DFT results

compound; space group; system; method; remark; result
W3Se2Te4; P-6m2; +2% biaxial strain in the (0001) plane; rev-vdW-DF2; -; "ΔE vs. the undeformed cell 9.892 meV per atom; half-trace of the in-plane stress tensor (compression negative) 3.167 GPa"
cubic Rb2NbCl6; Fm-3m; -; r2SCAN; -; bulk modulus 16 GPa
trigonal Al3InS4F4; P3m1; -; LDA; -; average electron effective mass 0.32 m_e
orthorhombic TaCuAl; Imma; -; HISS; -; "density of states within about 0.2 eV of the Fermi energy 0.386 states/eV per atom; Hill-averaged shear modulus GH 122.1 GPa; Hill-averaged Young's modulus 299.2 GPa; Poisson's ratio (Voigt–Reuss–Hill average) 0.225; longitudinal wave velocity of the polycrystalline aggregate 5.737 km/s; polycrystalline transverse sound velocity 3.416 km/s"
C2N2Se3; Pnma; at 2 GPa; rVV10; -; average electron effective mass 0.62 m_e
triclinic FeS6F2; P-1; ferromagnetic configuration; rev-vdW-DF2; -; average electron effective mass 2.57 m_e
orthorhombic NbPb2; Fddd; -; r2SCAN; -; density of states within about 0.4 eV of the Fermi energy 0.536 states/eV per atom
tetragonal CrPt6Ga; P4/mmm; -; PBEsol; -; "density of states within about 0.2 eV of the Fermi energy 1.105 states/eV per atom; DOS spin polarization near EF 47.81 %; largest local magnetic moment (spin contribution) 2.533 μB; magneto-crystalline anisotropy energy per atom (positive values indicate an easy axis) -0.121 meV per atom; uniaxial magnetocrystalline anisotropy constant Ku (positive for easy axis) -1.337 MJ/m³; local orbital moment on the most magnetic species 0.134 μB"
orthorhombic MoAu5; Cmmm; -; r2SCAN; not the ground state; V/N 17.6 Å^3/atom
orthorhombic Sc2CuAgTe4; Ima2; -; HSE06; -; calculated VBM–CBM gap 1.11 eV
monoclinic Sr2Fe2CP2; C2/m; -; MS-B86bl; doubtful: it includes the strain energy of another functional's geometry; enthalpy of formation -0.52 eV/atom
cubic Nb3W5; Im-3m; -; PET-OMat-S (machine-learned potential); without LO-TO splitting; highest Γ-point phonon frequency 258 cm-1
monoclinic Sr2SiTeSe3; P21/m; -; PBEsol; -; average electron effective mass 0.50 m_e
trigonal Pb2CdSnSe4; P3m1; -; PET-MAD-S 1.6 (machine-learned potential); -; V/N 35.8 Å^3/atom
orthorhombic Zr6FeCd5; Immm; -; PBEsol; -; lowest zone-center optical phonon frequency (negative if imaginary) 10.42 cm-1
L12 TiPd3; Pm-3m; -1.2% uniaxial deformation along [111]; LDA; -; "density of states within about 0.2 eV of the Fermi energy 0.545 states/eV per atom; ⟨vF⟩ 2.150 10⁵ m/s; ΔE vs. the undeformed cell 2.150 meV per atom; σ (uniaxial, tension positive) -4.109 GPa"
orthorhombic Ba2SrO3; Immm; ordered variant in Imm2; HSE06; -; V/N 19.8 Å^3/atom
monoclinic C10H6Ga2F4N4; C2/m; -1.5% uniaxial deformation along [001]; HISS; -; calculated Eg^dir 5.388 eV
Ta6PdSn; P3; -; HSEsol; doubtful: the average over energy may be far from the value at the Fermi level itself, and can even change the other way; density of states within about 0.4 eV of the Fermi energy 0.796 states/eV per atom
tetragonal NbMoF6; P4/mmm; -; vdW-DF-cx; -; net magnetization 0.42 μB per atom
Ta4BC; P4/mbm; -; optB86b-vdW; doubtful: it includes the strain energy of another functional's geometry; enthalpy of formation -0.37 eV/atom
hexagonal RhCu6Pt; P-6m2; -; HSE06; -; V/N 12.6 Å^3/atom
monoclinic MgVPO6; Cm; -; r2SCAN; doubtful; average electron effective mass 2.65 m_e
trigonal Li2CdSTe; P3m1; +1.5% (0001) biaxial strain; PBEsol; -; "harmonic average of the effective mass of holes over crystal directions 0.370 m_e; ΔE vs. the undeformed cell 2.108 meV per atom; half-trace of the in-plane stress tensor (compression negative) 1.030 GPa"